First-principles data

Within PBE0-D3(BJ)//ωB97X-D3(BJ), the gas-phase dissociative ionization e⁻ + iPrCpH → C7H9 (SMILES C[CH]C1=CC=CC1) + CH3⁺ + 2 e⁻ (parent molecule: 1-isopropylcyclopentadiene) is found to have a reaction threshold energy from thermochemistry at 0 K of 12.68 eV.

the reaction AlHI2* → AlHI* + I* on Mo(110) was studied in RPBE//rev-vdW-DF2 (remark: this method puts whole depositions too far uphill; a bond is so stretched that an adsorbate may be little more than its pieces; an adsorbate has partly split), where its surface reaction energy ΔE, each adsorbate in its own cell equals -0.14 eV.

Within ωB97M-V/SMD//B3LYP-D4, the aqueous cleavage of the W-O bond of WO2(OH)-OWO2OH (a cluster model of WO3) by OH⁻ (no further explicit waters, etchant at 1 mol/L, hydrolysis) (remark: this method missed its lab check; the metal has fewer neighbors than in many solids, so may react far more easily than its film; the metal may hold too few waters; with so few waters the separated reactants lie too high, so the etchant seems too reactive; ωB97M-V's barriers on metals are below measured ones; forms with a further bridge, which can be much lower, were left out) is found to have a gas-phase electronic contribution to the activation free energy at 25 °C of -17.9 kJ mol⁻¹, a solvation contribution to the Gibbs free energy of activation (implicit solvent, 25 °C) of 32.4 kJ mol⁻¹, a ΔZPE term of the free-energy barrier ΔG‡ at 25 °C of -2.6 kJ mol⁻¹, a thermal enthalpy term ΔH‡_therm of the Gibbs energy of activation at 25 °C of -2.5 kJ mol⁻¹ and an entropic contribution (−TΔS‡) to the Gibbs free energy of activation at 25 °C of 7.0 kJ mol⁻¹.

Within HSE06 on r²SCAN+rVV10 geometries, Pca2₁ Hf$_{0.5}$Zr$_{0.5}$O$_2$ with 6.25% Ce on the cation sites (Hf$_{15}$Zr$_{15}$Ce$_2$O$_{64}$ SQS supercell, one configuration, matched to the polar phase's (111) plane at -1% biaxial strain, own lowest-energy orientation) (remark: not checked against measurements) is found to have a calculated energy band gap (counting any defect levels) of 4.04 eV.